Within RPBE+D4, lattice diffusion of Cl in Rh (remark: the same calculation in r2SCAN missed its lab check) is found to have a relative energy of substitutional Cl, referenced to the most stable Cl state there of 0.00 eV and an energy of the Cl–vacancy complex on Rh sites above the most stable Cl configuration there of 1.34 eV.
Cl diffusion along the Cu(111)/Ru(0001) coincidence interface (13:12 lattice match, 16.1° rotation, strains of -2.7% and -2.7% in Ru) was studied in PBEsol (remark: the same calculation in r2SCAN missed its lab check; an idealized interface), where its relative energy of substitutional Cl, referenced to the most stable Cl state there equals 0.00 eV, its energy of the Cl–vacancy complex on Cu sites above the most stable Cl configuration there equals 0.08 eV and its ΔE of the Cl interstitial or interstitialcy vs. the most stable Cl configuration there equals 1.30 eV.
Cl diffusion along the coincidence interface of Ru(0001) with Si-terminated 3C-SiC(111) (4:3 coincidence cell, rotation angle 30°, SiC strained by 1.4% and 1.4%) was studied in RPBE (remark: the same calculation in r2SCAN missed its lab check; an idealized interface), where its relative energy of substitutional Cl, referenced to the most stable Cl state there equals 0.00 eV, its energy of the Cl–vacancy complex on Ru sites above the most stable Cl configuration there equals 0.34 eV and its ΔE of the Cl interstitial or interstitialcy vs. the most stable Cl configuration there equals 2.00 eV.
Within RPBE, Cl diffusion along the Σ7 (111) twist grain boundary in fcc Cu (remark: the same calculation in r2SCAN missed its lab check) is found to have a relative energy of substitutional Cl, referenced to the most stable Cl state there of 0.00 eV, an energy of the Cl–vacancy complex on Cu sites above the most stable Cl configuration there of 0.05 eV and a ΔE of the Cl interstitial or interstitialcy vs. the most stable Cl configuration there of 1.51 eV.